Calculated properties

Crystal	Space group	Case	Method	Remark	Result
low-density amorphous structure of InGaZnO$_4$ at 5.24 grams per cubic centimetre	-	O atom (bonded to 3 In; 3.37 Å from the defect) at interstitial H (charge -1; as a hydroxyl; nearest metals In at 2.5 Å, In at 2.7 Å, Zn at 2.8 Å, In at 2.8 Å and In at 3.1 Å)	HSE06 on r2SCAN geometries	such values missed their lab check; a learned potential made the glass; metals trap two of the electrons, and in HSE06 such forms are almost never as stable as charge +1; includes a lasting rearrangement of the glass	quadrupole coupling C_Q of ¹⁷O 4.91 MHz
α-Si3N4	P31c	interstitial As	r2SCAN with HSE06 band edges	a lower state may be missing; such peaks were too low in GaN	emission peak if radiative (electron capture at charge +1) 2.00 eV
elementary step CH$_3$N(CH)CCH* → CH$_3$NCCH* + CH* on CoAl(110) with mixed Al/Co termination	-	-	rev-vdW-DF2	not checked against measurements	reaction energy (each species adsorbed separately) -0.14 eV
bare Cu(111) surface	-	pentanenitrile adsorbed, 0.88 nm² cell	rev-vdW-DF2//r2SCAN+rVV10	this method missed its lab check on desorption	molecular adsorption energy (negative if bound) -0.71 eV
the gas-phase dissociative ionization e⁻ + WClBr → WBr⁺ + Cl + 2 e⁻	-	-	ωB97M-V//ωB97X-D3(BJ)	not checked against measurements; a ground state's spin is unsure	thermochemical threshold energy at 0 K 12.36 eV
H/Ge(100)-(2×1) at one H per dimer atom	-	butanethiol adsorbed, 1.28 nm² cell, gas at 10 Pa	transition-state theory on rev-vdW-DF2//r2SCAN+rVV10	not checked against measurements	log10 of the equilibrium fractional coverage by the intact molecule, ignoring reactions (250 °C) -9.7
bare (001)-oriented monoclinic WO$_3$ surface	-	ordered monolayer of the phosphonic acid C12H11O3P (R-PO(OH)2 → RPO3H* + H*, R = biphenyl-4-yl, H* on a surface anion), 1.84 molecules per nm², 1 per cell	r2SCAN+rVV10 on rev-vdW-DF2 geometries	this kind of calculation missed its lab check; such changes were mostly too negative; protons moved, so the layer isn't quite the equation's product	change in work function on coating (the step in the vacuum level, with no band bending) -1.10 eV
cubic intermetallic ScAl	No. 221	chlorine at an interstitial site	LAK + defect scattering theory	not checked against measurements	residual resistivity in the dilute limit 19.9 μΩ cm per at.%
an extra Mo atom in hydrogenated amorphous silicon carbide (SiC:H) with 42% H	-	Fermi level at mid-gap	DD-PBE0 on r2SCAN geometries	not checked against measurements; the glass is a bond-switching model; no lower charge was tried	most stable charge state 0.00 e
substitutional N on the O site in amorphous Ga-Zn-O (Ga:Zn = 1:2)	-	at an O site originally bonded to Ga at 1.92 Å, Zn at 1.96 Å, Zn at 1.99 Å, Zn at 2.09 Å	DD-PBE0	a learned potential made the glass; not checked against measurements, and a related check on crystals missed; one site in one model	reaction energy of filling the O vacancy (negative if favourable) (from ½N2, charge 0 when empty and -1 when filled, Fermi level at the conduction band minimum) -0.42 eV; reaction energy of filling the O vacancy (negative if favourable) (from ½N2, charge +2 when empty and -1 when filled, Fermi level at the conduction band minimum) -2.17 eV
H interstitial in amorphous In-Zn-O (In:Zn = 1:5)	-	150-atom sample no. 2	r2SCAN + transition-state theory	a learned potential made the glass; not checked against measurements	ratio of the proton's diffusivity to the deuteron's (at 100 °C) 1.6; ratio of the proton's diffusivity to the deuteron's (at 200 °C) 1.5; ratio of the proton's diffusivity to the deuteron's (at 300 °C) 1.5; ratio of the proton's diffusivity to the deuteron's (at 400 °C) 1.4
tetragonal P42/nmc Hf$_{0.75}$Zr$_{0.25}$O$_2$ with Ba substituting 3.12% of the cation sites and charge-compensating vacancies on 1.56% of the O sites	-	stress-free, one quasi-random Hf23Zr8BaO63 cell	r2SCAN+rVV10	the tetragonal cell is distorted, and is tetragonal only on average	effective coordination number of Ba 8.4; mean bond length of Ba 2.622 Å; effective coordination number of Hf 6.7; mean bond length of Hf 2.138 Å; effective coordination number of Zr 6.8; mean bond length of Zr 2.155 Å